Formula & Space group & Case & Functional & Strain energy Es [meV atom⁻¹] & Mean in-plane stress (negative in compression) [GPa] \\
\hline
Pb₄SnS₄Se & R3m, No. 160 & under biaxial strain of -0.8% in the (112̄0) plane & SevenNet-l3i5 (machine-learned potential) & 0.941 & -0.700 \\